Computed values

[LAK on r²SCAN geometries] a-InGaZnO (In:Ga:Zn = 1:2:1), O atom (bonded to 1 In and 2 Ga; 3.41 Å from the defect) at an O vacancy holding one H (charge -1; as H on metal; the missing O was bonded to 1 In, 2 Ga and 1 Zn; nearest metals Zn at 1.8 Å, In at 2.2 Å, Ga at 2.4 Å, Ga at 3.1 Å and Zn at 3.4 Å) (remark: such values missed their lab check; a learned potential made the glass; it may ionize in a larger cell; metals trap two of the electrons, and in HSE06 such forms are almost never as stable as charge +1): quadrupole coupling C_Q of ¹⁷O = 4.81 MHz